- CuIr2MgSc4 (space group R-3m, rhombohedral): r2SCAN V_zz(Mg) -0.37 ×10²¹ V/m², quadrupole asymmetry parameter for magnesium 0.00, magnitude of e²qQ/h at the Mg site 1.78 MHz, highest NQR transition frequency for Mg 0.533 MHz, V_zz(Cu) 0.57 ×10²¹ V/m², quadrupole asymmetry parameter for copper 0.00
- Ti4O5 (space group I4/m, tetragonal): r²SCAN+U slope of E_g versus pressure -19.7 meV/GPa, calculated volumetric deformation potential of the energy gap 3.54 eV, calculated volume deformation potential of the minimum direct band gap -0.10 eV, d ln M/d ln V 0.99, bulk modulus (K) 179 GPa